First-principles data

HSE06+D3(BJ) predicts that Li2TeSeO6F2 (Cm, #8) has a bulk modulus K of 19 GPa.
MACE-MPA-0 (machine-learned potential) predicts that InAl4P5 (I-4m2, #119) has a frequency of the lowest Γ-point optical mode (negative values denote imaginary frequencies) of 72.10 cm⁻¹.
GGA-PBEsol predicts that RaNiBr6 (R-3m, #166) (fixed RaPdBr6 cell) has a near-Fermi-level density of states (DOS, window half-width ≈ 0.2 eV) of 0.434 states/eV per atom.
HSE gives NiSc2S4 (C2/m, #12) (remark: not the ground state) a magnetization M of 0.00 μB/atom.
HSE06+D3(BJ) predicts that CuAlCOCl4 (P-1, #2) has a formation energy per atom of -1.18 eV per atom.
PET-OMAD-S (machine-learned potential) predicts that Mg2AuAg (Fm-3m, #225) (initial structure: I4/mmm) has a volume per atom of 17.4 Å³/atom.
GW (G0W0 from HSE06) gives RbKCa2P2 (P4mm, #99) a theoretical bandgap of 2.77 eV.
GGA-PBEsol gives Cu3Sn (I4/mmm, #139) a basal-plane ρλ of 8.966 10⁻¹⁶ Ω m² and a ρ × λ parallel to the c axis of 9.567 10⁻¹⁶ Ω m².
r²SCAN predicts that LiCoBr4 (I-4, #82) has a magnetization M of 0.00 μB/atom.
SevenNet-0+D3(BJ) (machine-learned potential) gives HfPtS4 (P-3m1, #164) a volume per atom of 19.2 Å³/atom.
HSEsol+SOC predicts that niobium monoxide (NbO) (Pm-3m, #221) (+3% (110) biaxial strain, out-of-plane dimension fixed) has a theoretical bandgap of 0.00 eV. When unstrained NbO (NaCl type, Pm-3m) is measured, the band gap is 0 eV (a metal, no gap).
GGA-PBEsol predicts that zinc blende beryllium selenide (F-43m, #216) (+3% biaxial strain parallel to (001)) has a frequency of the lowest Γ-point optical mode (negative values denote imaginary frequencies) of 482.1 cm⁻¹, a mean phonon thermal conductivity κph at a temperature of 300 K of 89.93 W/m·K, a 300 K lattice thermal conductivity (LTC) transverse to the c axis of 91.47 W/m·K, a lattice thermal conductivity parallel to c (300 K) of 86.87 W/m·K and a mean κ_lat of the monoisotopic crystal at room temperature of 202.8 W/m·K.
r²SCAN gives Zn2VN3 (Cmc2_1, #36) a volume per atom of 11.5 Å³/atom.
rVV10 gives HfZr3S3Se5 (P3m1, #156) (remark: without LO-TO splitting) a maximum zone-center phonon frequency (no LO-TO splitting) of 306 cm⁻¹.
GGA-PBEsol predicts that Ba2MgCdPt4In2 (C222, #21) has a mean interatomic distance between cadmium and its 4 nearest neighbouring atoms of 2.790 Å.
r²SCAN+D4 predicts that CaH2CdO2Cl2 (P3m1, #156) (remark: without LO-TO splitting) has a maximum zone-center phonon frequency (no LO-TO splitting) of 3751 cm⁻¹.
GGA-PBEsol predicts that Na2LiAlI4 (I4/mmm, #139) has an elastic constant C13 of 7.95 GPa, an elastic constant C33 of 42.72 GPa, an elastic constant C44 of 6.40 GPa, a Poisson's ratio (Hill) of 0.281, a longitudinal sound velocity vl (polycrystalline) of 2.855 km s⁻¹ and a polycrystalline shear wave velocity of 1.574 km s⁻¹.
r²SCAN predicts that VPd2Au (P4/mmm) (+0.75% uniaxial strain along [100]) has a volume per atom of 15.1 Å³/atom.
r²SCAN gives AlNb2C2 (Immm, #71) (fixed ZrNb2C2 cell) an average distance from each atom to its closest neighbor of 2.215 Å and a mean distance d_avg of the 4 nearest atoms from the Al site of 2.276 Å.
HSE12s+SOC gives HfPdCuGe2 (I-4m2, #119) a volume per atom of 16.0 Å³/atom.
PBEsol+SOC predicts that Zr2Pt2Se7Te (P3m1, #156) has a near-Fermi-level density of states (DOS, window half-width ≈ 0.4 eV) of 0.279 states/eV per atom.
MACE-MPA-0 (machine-learned potential) predicts that TaAlRu4 (F-43m, #216) has a formation energy per atom of 0.02 eV per atom.
PET-OMat-S (machine-learned potential) gives Ca2SF2 (P-3m1) (+1.5% shear strain between [0001] and [1-100]) an E_strained − E_unstrained of 0.565 meV atom⁻¹ and a τ_shear of 0.676 GPa.
HISS+SOC gives silver zinc tin sulfide (Ag2ZnSnS4) (Pc, #7) (-0.75% biaxial strain parallel to (001)) a theoretical bandgap of 2.45 eV.
SevenNet-l3i5 (machine-learned potential) predicts that Zr2TiSb (P4/mmm, #123) has a formation energy per atom of -0.39 eV per atom.
GGA-PBEsol gives Mn2Fe3 (Fmmm, #69) (P = 6 GPa) a frequency of the lowest Γ-point optical mode (negative values denote imaginary frequencies) of -127.1 cm⁻¹.
LDA gives In3SbS3 (Cm, #8) a volume per atom of 28.5 Å³/atom.
HSE gives cobalt disilicide (CoSi2) (P4/mmm, #123) a formation energy per atom of -0.23 eV per atom. Experiment gives CoSi2 (Fm-3m) a formation enthalpy of -24.6 kcal/mol (298 K).
LDA (VWN) gives BaCdCu (P-6m2, #187) a near-Fermi-level density of states (DOS, window half-width ≈ 0.2 eV) of 0.660 states/eV per atom and an average Fermi velocity of 5.397 10⁵ m/s.
r²SCAN+D3(BJ)-ATM predicts that MgCd2Se3 (P3m1, #156) has a theoretical bandgap of 1.50 eV.
vdW-DF3-opt2 gives AuAs (I4/mmm, #139) a formation energy per atom of 0.11 eV per atom.
r²SCAN+D3(BJ) predicts that InGaSSe (R3m, #160) (-3% biaxial strain parallel to (0001)) has a lattice strain Δd/d0 of the (0001) planes of 1.808 %.